Al adatom on the Al/Cu-terminated (20-1) surface of C2/m CuAl, ideal cut, cell with β = 125° / r²SCAN + transition-state theory with r²SCAN vibrations (remark: this method missed its lab check on pure metals' adatoms; another, rearranged cut of this plane is lower; this ideal face wouldn't be stable in equilibrium) / log10 of the defect's own diffusion coefficient in cm²/s at 300 °C (across [0-10]): -13.2
gas-phase reaction SiI3N(CH3)2 → SiI2N(CH3)2 + I / CCSD(T)//PBE0-D3(BJ) / reaction enthalpy at 298 K: 285.7 kJ/mol
interstitial C at the (101)[010] symmetric tilt grain boundary in θ-CuAl2, 1.08 solute atoms per nm² / PBEsol + Landauer transport (remark: the same calculation in r2SCAN missed its lab check on pure metals' clean boundaries; a lower structure of the clean boundary exists) / specific resistance added to the clean boundary's: 0.024 fΩ m² / specific resistance: 0.663 fΩ m² / mean electron reflection probability: 40.1 % / Landauer conductance per area: 0.6054 ×10¹⁵ S/m²
tetragonal (P42/nmc) ZrO2 with Bi on 18.8% of the cation sites and compensating vacancies on 4.69% of the O sites, stress-free, one quasi-random Zr26Bi6O61 cell / DFT-PBEsol (remark: the same calculation in r2SCAN+rVV10 missed its lab check; the tetragonal cell is distorted, and is tetragonal only on average; the cell is held, and may deform if free) / mean static permittivity (at fixed strain): 42.9 / lowest principal static permittivity (at fixed strain): 32.3 / middle principal static permittivity (at fixed strain): 44.2 / highest principal static permittivity (at fixed strain): 52.2
the reaction H2* → 2 H* on Si-terminated MnP-type RhSi(011) (axes b < a < c) / RPBE//rev-vdW-DF2 (remark: DFT didn't follow the whole path) / activation barrier from the adsorbed reactant: 0.39 eV / energy of the transition state relative to the gas-phase reactant: 0.40 eV
rutile TiO2 (P42/mnm), interstitial H, charge +1, Cs symmetry, local vibrational mode: the highest of 2, mainly a stretch of O-H / DFT-r2SCAN (remark: the perfect host has unstable modes in r2SCAN) / isotope shift of the harmonic wavenumber (D in place of the defect's H): -961.5 cm-1 / harmonic H/D wavenumber ratio (D in place of the defect's H): 1.375 / isotope shift of the harmonic wavenumber (¹⁸O in place of ¹⁶O at an O 0.98 Å from the defect's H): -11.2 cm-1
substrate-free 1L 2H-MoTe2 with one P adatom / DFT-HSE06 (remark: not checked against measurements) / binding energy of the free neutral atom to the sheet (positive if bound): 0.42 eV
amorphous In-Ga-Zn-O (In:Ga:Zn = 1:1:2), Zn atom (bonded to 4 O; 3.90 Å from the defect) at an O vacancy holding one H (charge +1; as H on metal; the missing O was bonded to 2 In and 2 Zn; nearest metals Zn at 1.9 Å, In at 2.1 Å, In at 2.5 Å, Zn at 3.0 Å and Ga at 3.4 Å) / LAK on r²SCAN geometries (remark: such values missed their lab check; a learned potential made the glass) / quadrupole coupling C_Q of ⁶⁷Zn: -5.7 MHz
gas-phase ion-pair formation e⁻ + MePO3H2 → CH3PO2OH⁺ (rearranged) + H⁻ + e⁻, parent molecule: methylphosphonic acid / r²SCAN-D4//ωB97X-D3(BJ) (remark: not checked against measurements) / thermochemical threshold energy at 0 K: 11.83 eV
Nb (Im-3m) / PBEsol + non-self-consistent spin-orbit coupling on rescaled r²SCAN geometries (remark: not checked against measurements) / bulk ballistic conductance per area at 300 K (along [111]): 1.92 ×10¹⁵ S/m²
a single O adatom on Ir(111) / RPBE (remark: the same calculation in r2SCAN+rVV10 missed its lab check on barriers) / hopping diffusion barrier in the easiest direction: 0.464 eV
gaseous Ti(NEt2), name: (diethylamido)titanium / CCSD(T)//ωB97X-D3(BJ) (remark: not checked against measurements; a ground state's spin is unsure) / adiabatic ionization energy (the cation is rearranged): 5.53 eV / vertical electron affinity: 0.64 eV / adiabatic electron affinity: 0.83 eV
wz-Zn0.67Mg0.33O with Ti and compensating vacancies on 2.08% and 2.08% of the cation lattice sites, respectively, unstressed, one Zn30Mg16TiO48 SQS, uniform polarity inversion across the flat-layer hexagonal state / DFT (LDA) (remark: not checked against measurements) / switching barrier: 33.8 meV per formula unit / energy of the reversed state relative to the start, with the dopants left in place: 4.9 meV per formula unit / spontaneous polarization (half the charge switched along c): 81.7 μC/cm²
gas-phase reaction IrCp(cod) + NH3 → Ir(NH2)(cod) + CpH, cod: 1,5-cyclooctadiene / transition-state theory on PBE0-D3(BJ)//ωB97M-V (remark: not checked against measurements; the saddle lies below the separated products; a species has a lower, rearranged form; the barrier from the reactants' complex may be much higher) / log10 of the rate per molecule in s⁻¹ under 100 Pa of the co-reactant (200 °C): -15.8 / log10 of the rate per molecule in s⁻¹ under 100 Pa of the co-reactant (300 °C): -11.5 / log10 of the rate per molecule in s⁻¹ under 100 Pa of the co-reactant (400 °C): -8.5
gaseous Mo(CO)2(N2), name: dicarbonyl(dinitrogen)molybdenum / ωB97X-D3(BJ) / zero-point energy: 0.686 eV / lowest harmonic wavenumber: 88 cm-1 / highest harmonic wavenumber: 2311 cm-1
Rh2Si (Pnma), (001) top surface, current along [010], single crystal with fully diffuse surfaces / r²SCAN + a Boltzmann size-effect model (remark: not checked against measurements; its bulk resistivity comes from a calculation that missed its lab check) / thin-film resistivity at 295 K (5 nm thick): 78.4 μΩ cm / thin-film resistivity at 295 K (10 nm thick): 70.8 μΩ cm / thin-film resistivity at 295 K (20 nm thick): 67.0 μΩ cm